Calculated properties

The reaction O-H* + Ru(EtCp)(NC4H4) → O-Ru(NC4H4)* + EtCpH (Ru(EtCp)(NC4H4) = (ethylcyclopentadienyl)(pyrrolyl)ruthenium) on amorphous SiO2 film surface with an areal OH density of 4.1/nm² (1.45 nm² supercell, gas pressure 10 Pa) was studied in transition-state theory on optB88-vdW//r²SCAN+rVV10 (remark: r2SCAN+rVV10 missed its lab check on sticking probabilities; a lower path may exist; one patch of a glass that a learned potential made; the adsorbed and transition states count from slightly different forms of the surface; the reference surface relaxed to a lower form; the slab has a lower form; with estimated vibrations), where its log10 of the surface reaction rate constant relative to the adsorbed state, k in s⁻¹, T = 250 °C equals -3.8.

The reaction Ta(NMe2)5 → Ta(NMe2)4* + NMe2* (Ta(NMe2)5 = pentakis(dimethylamido)tantalum) at a full inhibitor layer of (dimethylamino)trimethylsilane (bound by SiMe3(NMe2) → SiC5H14N* + ½ H2; 1.9 per nm²), less one molecule per cell, on bare Ru(0001) surface (1.57 nm² supercell, gas pressure 10 Pa) was studied in transition-state theory on optB88-vdW//r²SCAN+rVV10 (remark: not checked against measurements; an unconfirmed saddle; with estimated vibrations), where its log10 of the surface reaction rate constant relative to the adsorbed state, k in s⁻¹, T = 250 °C equals -1.5.

Within transition-state theory on optB88-vdW//r²SCAN+rVV10, the reaction [C2H3O2]* + WF6 → F* + [C2H3O2]WF5 at a full inhibitor layer of acetic acid (bound by AcOH + NH2* → C2H3O2* + NH3; 4.3 per nm²), less one molecule per cell, on amorphous Si3N4, surface groups: 4.3 NH2/nm² + 4.3 NH/nm² (1.16 nm² supercell, gas pressure 10 Pa) (remark: not checked against measurements; a higher saddle may lie on the way; an unconfirmed saddle; its edge-sharing tetrahedra may be unusually reactive; one patch of a glass that a learned potential made; the slab has a lower form; with estimated vibrations) is found to have a log10 of the surface reaction rate constant relative to the adsorbed state, k in s⁻¹, T = 400 °C of 1.1.

Within transition-state theory on optB88-vdW//r²SCAN+rVV10, the reaction HfI4 → HfI3* + I* at a full inhibitor layer of acetylacetone (enol) (bound by Hacac → C5H7O2* + ½ H2; 2.7 per nm²) on bare Cu(111) surface (1.48 nm² supercell, gas pressure 10 Pa) (remark: not checked against measurements; from a constrained structure, not a true saddle; the inhibitors move aside, over an unknown barrier; the rate leaves out the wait in a deeper state, so may be far too fast; the top may be a constrained point on the way into the layer; with estimated vibrations) is found to have a log10 of the surface reaction rate constant relative to the adsorbed state, k in s⁻¹, T = 250 °C of 8.8.

The reaction O-H* + HfCp2Me2 → O-Hf(C5H5)Me2* + CpH (HfCp2Me2 = bis(cyclopentadienyl)dimethylhafnium) at a full inhibitor layer of acetylacetone (enol) (bound by Hacac + OH* → C5H7O2* + H2O; 3.3 per nm²) on amorphous HfO2 with 6.7 OH per nm² (1.19 nm² cell, gas at 10 Pa) was studied in transition-state theory on HSE06-D3(BJ)//r²SCAN+rVV10 (remark: not checked against measurements; from a constrained structure, not a true saddle; one patch of a glass that a learned potential made; with estimated vibrations), where its log10 of the surface reaction rate constant relative to the adsorbed state, k in s⁻¹, T = 250 °C equals -29.1.

The reaction [C4H9S]* + Ru(EtCp)2 → EtCp* + [C4H9S]Ru(EtCp) (Ru(EtCp)2 = bis(ethylcyclopentadienyl)ruthenium) at a full inhibitor layer of butanethiol (bound by BuSH → C4H9S* + ½ H2; 5.9 per nm²), less one molecule per cell, on bare Mo(110) surface (1.54 nm² supercell, gas pressure 10 Pa) was studied in transition-state theory on optB88-vdW//r²SCAN+rVV10 (remark: not checked against measurements; a structure isn't fully relaxed; from a constrained structure, not a true saddle; with estimated vibrations), where its log10 of the surface reaction rate constant relative to the adsorbed state, k in s⁻¹, T = 250 °C equals -35.0.

The reaction O-H* + AlMe2(OiPr) → O-AlMe(OiPr)* + CH4 (AlMe2(OiPr) = isopropoxodimethylaluminium) at a full inhibitor layer of (dimethylamino)trimethylsilane (bound by SiMe3(NMe2) + H* → SiC3H9* + C2H7N; 2.7 per nm²) on amorphous Al2O3 film surface with an areal OH density of 7.2/nm² (1.11 nm² supercell, gas pressure 10 Pa) was studied in transition-state theory on rev-vdW-DF2//r²SCAN+rVV10 (remark: not checked against measurements; one patch of a glass that a learned potential made; the slab has a lower form; with estimated vibrations), where its log10 of the surface reaction rate constant relative to the adsorbed state, k in s⁻¹, T = 250 °C equals 1.3.

The reaction [CH3S]* + HfCl4 → Cl* + [CH3S]HfCl3 at a full inhibitor layer of methanethiol (bound by MeSH → CH3S* + ½ H2; 8.1 per nm²) on bare W(110) surface (1.48 nm² supercell, gas pressure 10 Pa) was studied in transition-state theory on optB88-vdW//r²SCAN+rVV10 (remark: not checked against measurements; from a constrained structure, not a true saddle; with estimated vibrations), where its log10 of the surface reaction rate constant relative to the adsorbed state, k in s⁻¹, T = 250 °C equals -8.4.

Within transition-state theory on rev-vdW-DF2//r²SCAN+rVV10, the reaction [C4H9S]* + Ru(tmm)(CO)3 → [C4H9S]Ru(tmm)(CO)2* + CO (Ru(tmm)(CO)3 = tricarbonyl(trimethylenemethane)ruthenium) at a full inhibitor layer of butanethiol (bound by BuSH → C4H9S* + H*; 5.1 per nm²) on bare TiSi2(001) in the C54 phase (1.57 nm² supercell, gas pressure 10 Pa) (remark: not checked against measurements; a structure isn't fully relaxed; from a constrained structure, not a true saddle; the slab has a lower form; with estimated vibrations) is found to have a log10 of the surface reaction rate constant relative to the adsorbed state, k in s⁻¹, T = 250 °C of -33.4.